We ran ωB97M-V with measured sublimation enthalpies on the reaction Rh(C2H4)2Cp(g) + 1/2 CH3OH(g) → Rh(s) + CpH(g) + 2 C2H4(g) + 1/2 HCHO(g) (remark: this method missed its lab check) and found that its enthalpy of reaction at 298 K is 0.23 eV.

When a surface Cu atom (bonded to H and 9 Cu, and to Si of the adsorbate; 0.1 Å above the adsorbate-free surface's top heavy atom; one of 2 alike) beside intact adsorbed SiH2(NHtBu)2 on Cu(111) (clean surface) (coverage = 0.67/nm2) is calculated with r2SCAN ΔSCF on r2SCAN+rVV10 geometries (remark: its lab check passed, but had no case like this), the BE(Cu 2p3/2) relative to the Fermi edge with single-line experimental calibration is 933.28 eV, the ΔBE(Cu 2p3/2) vs. the substrate peak is 0.48 eV, the ΔBE_initial(Cu 2p3/2) vs. substrate peak is 0.64 eV and the final-state (screening) contribution to the Cu 2p3/2 binding energy shift from the substrate line is -0.16 eV.

When an O atom (bonded to 3 In and 1 Zn; 2.67 Å from the defect) at an O vacancy with one H 3.4 Å away (charge -1; as H on metal; the missing O was bonded to 1 In, 1 Ga and 2 Zn; the metals nearest to the vacant site are In at 1.4 Å, In at 2.1 Å, In at 2.1 Å, Zn at 3.0 Å and Ga at 3.4 Å) in amorphous In-Ga-Zn oxide (In:Ga:Zn = 4:2:3) is calculated with LAK on r2SCAN geometries (remark: such values missed their lab check; a learned potential made the glass; metals trap two of the electrons, and in HSE06 such forms are almost never as stable as charge +1), the ¹⁷O C_Q is 2.92 MHz.

We ran harmonic transition-state theory on optB88-vdW//rev-vdW-DF2 on cod(ads) → cyclo[CH2CH2CHCHCH2CHCHCH](ads) + H(ads) on Ir(100) (cod: 1,5-cyclooctadiene) (remark: the same calculation in rev-vdW-DF2 missed its lab check on barriers) and found that its log10(kf/s⁻¹) at 200 °C is 8.9, its log10(kf/s⁻¹) at 300 °C is 9.6, its log10(kf/s⁻¹) at 400 °C is 10.0, its log10 of the reverse rate coefficient in s⁻¹ per surface site at 300 °C, for unit coverages of the reacting species is 3.4 and its log10 of the reaction probability per incident gas molecule at 300 °C is 0.0.